r2SCAN predicts that a (100)-oriented surface of cubic tin disulfide (SnS₂) (#227) (top layer SnS₂, then SnS₂) has a theoretical surface electronic gap of 0.98 eV.

r2SCAN+rVV10 with HSE06 band edges predicts that Tb on Cd's site in Mg2CdTe3 (Cc) (remark: 4f levels left out) has a (-1/+1) defect level above the top of the valence band of 2.33 eV and a (-1/+1) defect level below the bottom of the conduction band of 0.38 eV.

r2SCAN gives a (110)-oriented surface of orthorhombic La₂Rh₃Sn₅ (#72) (top layer Sn, then 2 Rh and, on the other side, top layer La, then 2 Sn) an average surface energy of 1.14 J/m² and a mean direction-averaged surface stress (tensile positive) of 0.8 N/m.

r2SCAN gives a (100)-oriented surface of orthorhombic AsLaS (#62) (top layer S, then La) a directionally averaged tensile surface stress of 2.2 N/m.